We ran r2SCAN+D3(BJ) on Rh8Al (I4/mmm) (remark: doubtful: it includes the strain energy of another functional's geometry) and found that its formation energy per atom is -0.2 eV/atom.